First-principles data

## bare Co(0001), ordered monolayer of the phosphonic acid C2H7O3P (R-PO(OH)2 → RPO3H* + ½ H2, R = ethyl), 4.76 molecules per nm², 1 per cell
BEEF-vdW on rev-vdW-DF2 geometries results
remark: not checked against measurements; uncertain by about 0.2 μB
adsorption-induced change in the spin magnetic moment of the ferromagnetic slab: 0.0 μB per molecule

## bare Ni(111) surface, ordered monolayer of the thiol C2H6S (R-SH → RS* + ½ H2, R = ethyl), 3.85 molecules/nm², 1 per cell
BEEF-vdW on rev-vdW-DF2 geometries results
remark: not checked against measurements; uncertain by about 0.2 μB
adsorption-induced change in the spin magnetic moment of the ferromagnetic slab: -0.4 μB per molecule